Simulation summary

formula & system & method & remark & result \\
\hline
P on Si's site with added H near the interface of SiO2 on Si(001) (model 3) & 0.3 Å into the Si from interface 1 & HSE & one site in one model; this method missed its lab check & isotropic 29Si hyperfine parameter at the most spin-polarized atom in charge state +1 -187.1 MHz \\
interstitial H near the interfaces of HfO$_2$ over SiO$_2$ on Si(110) & 1.8 Å into the amorphous SiO2 from interface 1, the upper (110) face of Si against SiO2, bonded to 1 O at charge +1, bonded to 1 Hf + 1 Si at charge -1 & HSE & one site in one model; the H stays a proton, with its electrons on the stack's own atoms; this method missed its lab check & isotropic 29Si hyperfine parameter at the most spin-polarized atom in charge state 0 -230.0 MHz \\
O vacancy with added H and OH near the interface of SiO2 on the polar faces of 4H-SiC & depth 0.9 Å from interface 1 into amorphous SiO$_2$, 4H-SiC Si face (0001) & HSE & one site in one model; this method missed its lab check & isotropic 29Si hyperfine parameter at the most spin-polarized atom in charge state -1 -53.0 MHz \\